Simulation summary

HSE06 on r2SCAN geometries gives a Zn atom (bonded to 4 O and 1 H; to 5 O without the defect; 1.93 Å from the defect) at an O vacancy holding one H (charge +1; as H on metal; the missing O was bonded to 2 In and 2 Zn; nearest metals Zn at 1.7 Å, Zn at 2.0 Å, In at 2.1 Å, In at 3.0 Å and In at 3.5 Å) in amorphous phase of InGaZnO4 (270 K/ps quench) (remark: such values missed their lab check; a learned potential made the glass) a quadrupole coupling C_Q of ⁶⁷Zn of 24.5 MHz.